DFT results

Hf4C3S (space group R-3m) by r²SCAN => N(EF) 0.25 per eV per atom